{"formula": "hexagonal LiBa3Zn2Si3", "sg": "P-62m", "case": "spin-orbit: if heavy", "xc": "anisotropic Eliashberg theory in r2SCAN", "r2SCAN superconducting critical temperature from the anisotropic Eliashberg equations with any spin–orbit coupling (SOC) correction applied [K]": 0.1}
{"formula": "tetragonal LaCu4P3", "sg": "P4/nmm", "xc": "anisotropic Eliashberg theory in r2SCAN", "r2SCAN superconducting critical temperature from the anisotropic Eliashberg equations with any spin–orbit coupling (SOC) correction applied [K]": 0.0}
{"formula": "rhombohedral LiBe6", "sg": "R-3", "case": "spin-orbit: if heavy", "xc": "anisotropic Eliashberg theory in r2SCAN", "r2SCAN superconducting critical temperature from the anisotropic Eliashberg equations with any spin–orbit coupling (SOC) correction applied [K]": 0.5}
{"formula": "monoclinic Ti4VC5", "sg": "C2/m", "xc": "anisotropic Eliashberg theory in r2SCAN", "r2SCAN superconducting critical temperature from the anisotropic Eliashberg equations with any spin–orbit coupling (SOC) correction applied [K]": 0.7}
{"formula": "ScZrTc4", "sg": "F-43m", "case": "spin-orbit: if heavy", "xc": "anisotropic Eliashberg theory in r2SCAN", "r2SCAN superconducting critical temperature from the anisotropic Eliashberg equations with any spin–orbit coupling (SOC) correction applied [K]": 20.3}
{"formula": "Mn5Si3-type Zr5Si3", "xc": "anisotropic Eliashberg theory in r2SCAN", "r2SCAN superconducting critical temperature from the anisotropic Eliashberg equations with any spin–orbit coupling (SOC) correction applied [K]": 0.0}
{"formula": "ScZrMoTc3", "sg": "R3m", "case": "spin-orbit: if heavy", "xc": "anisotropic Eliashberg theory in r2SCAN", "r2SCAN superconducting critical temperature from the anisotropic Eliashberg equations with any spin–orbit coupling (SOC) correction applied [K]": 8.8}
{"formula": "orthorhombic Ti2NbO", "sg": "Cmmm", "case": "spin-orbit: if heavy", "xc": "anisotropic Eliashberg theory in r2SCAN", "r2SCAN superconducting critical temperature from the anisotropic Eliashberg equations with any spin–orbit coupling (SOC) correction applied [K]": 0.0}
{"formula": "tetragonal Nb4CoNi", "sg": "P4/mcc", "case": "spin-orbit: if heavy", "xc": "anisotropic Eliashberg theory in r2SCAN", "r2SCAN superconducting critical temperature from the anisotropic Eliashberg equations with any spin–orbit coupling (SOC) correction applied [K]": 3.6}
{"formula": "tetragonal CoBe4", "sg": "I4/m", "case": "spin-orbit: if heavy", "xc": "anisotropic Eliashberg theory in r2SCAN", "r2SCAN superconducting critical temperature from the anisotropic Eliashberg equations with any spin–orbit coupling (SOC) correction applied [K]": 1.9}
{"formula": "antifluorite Be2B", "sg": "Fm-3m", "case": "spin-orbit: if heavy", "xc": "anisotropic Eliashberg theory in r2SCAN", "r2SCAN superconducting critical temperature from the anisotropic Eliashberg equations with any spin–orbit coupling (SOC) correction applied [K]": 9.0}
{"formula": "ScZr2", "sg": "P63/mmc", "case": "spin-orbit: if heavy", "xc": "anisotropic Eliashberg theory in r2SCAN", "r2SCAN superconducting critical temperature from the anisotropic Eliashberg equations with any spin–orbit coupling (SOC) correction applied [K]": 9.9}
{"formula": "tetragonal LaB2C2", "sg": "P4/mbm", "case": "spin-orbit: if heavy", "xc": "anisotropic Eliashberg theory in r2SCAN", "r2SCAN superconducting critical temperature from the anisotropic Eliashberg equations with any spin–orbit coupling (SOC) correction applied [K]": 0.2}
{"formula": "Y3CO", "sg": "C2/m", "case": "spin-orbit: if heavy", "xc": "anisotropic Eliashberg theory in r2SCAN", "r2SCAN superconducting critical temperature from the anisotropic Eliashberg equations with any spin–orbit coupling (SOC) correction applied [K]": 0.3}
{"formula": "rhombohedral V5Ga2C3", "sg": "R-3m", "xc": "anisotropic Eliashberg theory in r2SCAN", "r2SCAN superconducting critical temperature from the anisotropic Eliashberg equations with any spin–orbit coupling (SOC) correction applied [K]": 0.0}
{"formula": "tetragonal ScNb4C4N", "sg": "P4/nmm", "xc": "anisotropic Eliashberg theory in r2SCAN", "r2SCAN superconducting critical temperature from the anisotropic Eliashberg equations with any spin–orbit coupling (SOC) correction applied [K]": 11.1}
{"formula": "cubic Ti3NbN4", "sg": "Pm-3m", "xc": "anisotropic Eliashberg theory in r2SCAN", "r2SCAN superconducting critical temperature from the anisotropic Eliashberg equations with any spin–orbit coupling (SOC) correction applied [K]": 23.6}
{"formula": "rhombohedral Ti4N3", "sg": "R-3m", "xc": "anisotropic Eliashberg theory in r2SCAN", "r2SCAN superconducting critical temperature from the anisotropic Eliashberg equations with any spin–orbit coupling (SOC) correction applied [K]": 2.9}
{"formula": "Ni3ZnN", "sg": "P63/mmc", "xc": "anisotropic Eliashberg theory in r2SCAN", "r2SCAN superconducting critical temperature from the anisotropic Eliashberg equations with any spin–orbit coupling (SOC) correction applied [K]": 15.2}
{"formula": "rhombohedral YNiBe2", "sg": "R-3m", "case": "spin-orbit: if heavy", "xc": "anisotropic Eliashberg theory in r2SCAN", "r2SCAN superconducting critical temperature from the anisotropic Eliashberg equations with any spin–orbit coupling (SOC) correction applied [K]": 1.3}
{"formula": "V2CP MAX phase", "sg": "P63/mmc", "case": "spin-orbit: if heavy", "xc": "anisotropic Eliashberg theory in r2SCAN", "r2SCAN superconducting critical temperature from the anisotropic Eliashberg equations with any spin–orbit coupling (SOC) correction applied [K]": 0.2}
{"formula": "tetragonal Ca6AgIn2", "sg": "P42/mnm", "xc": "anisotropic Eliashberg theory in r2SCAN", "r2SCAN superconducting critical temperature from the anisotropic Eliashberg equations with any spin–orbit coupling (SOC) correction applied [K]": 0.0}
{"formula": "monoclinic Y3CS", "sg": "C2/m", "case": "spin-orbit: if heavy", "xc": "anisotropic Eliashberg theory in r2SCAN", "r2SCAN superconducting critical temperature from the anisotropic Eliashberg equations with any spin–orbit coupling (SOC) correction applied [K]": 0.0}
{"formula": "InTi3N2", "sg": "P63/mmc", "xc": "anisotropic Eliashberg theory in r2SCAN", "r2SCAN superconducting critical temperature from the anisotropic Eliashberg equations with any spin–orbit coupling (SOC) correction applied [K]": 8.2}
{"formula": "orthorhombic LiNi2H4", "sg": "Cmcm", "case": "spin-orbit: if heavy", "xc": "anisotropic Eliashberg theory in r2SCAN", "r2SCAN superconducting critical temperature from the anisotropic Eliashberg equations with any spin–orbit coupling (SOC) correction applied [K]": 0.0}
{"formula": "cubic Sc3ZrC3O", "sg": "Pm-3m", "case": "spin-orbit: if heavy", "xc": "anisotropic Eliashberg theory in r2SCAN", "r2SCAN superconducting critical temperature from the anisotropic Eliashberg equations with any spin–orbit coupling (SOC) correction applied [K]": 2.4}
{"formula": "Zn3GaO4", "sg": "I-42m", "xc": "anisotropic Eliashberg theory in r2SCAN", "r2SCAN superconducting critical temperature from the anisotropic Eliashberg equations with any spin–orbit coupling (SOC) correction applied [K]": 0.0}
{"formula": "Sc3CoC4", "sg": "Immm", "case": "spin-orbit: if heavy", "xc": "anisotropic Eliashberg theory in r2SCAN", "r2SCAN superconducting critical temperature from the anisotropic Eliashberg equations with any spin–orbit coupling (SOC) correction applied [K]": 0.7}
{"formula": "Ti4NbC3N2", "sg": "I4/mmm", "xc": "anisotropic Eliashberg theory in r2SCAN", "r2SCAN superconducting critical temperature from the anisotropic Eliashberg equations with any spin–orbit coupling (SOC) correction applied [K]": 8.6}
{"formula": "tetragonal Li2Pd2H3", "sg": "P4/mmm", "case": "spin-orbit: if heavy", "xc": "anisotropic Eliashberg theory in r2SCAN", "r2SCAN superconducting critical temperature from the anisotropic Eliashberg equations with any spin–orbit coupling (SOC) correction applied [K]": 10.1}
{"formula": "hexagonal CaC6", "sg": "P6/mmm", "case": "spin-orbit: if heavy", "xc": "anisotropic Eliashberg theory in r2SCAN", "r2SCAN superconducting critical temperature from the anisotropic Eliashberg equations with any spin–orbit coupling (SOC) correction applied [K]": 19.9}
{"formula": "YSc7O7", "sg": "F-43m", "case": "spin-orbit: if heavy", "xc": "anisotropic Eliashberg theory in r2SCAN", "r2SCAN superconducting critical temperature from the anisotropic Eliashberg equations with any spin–orbit coupling (SOC) correction applied [K]": 16.2}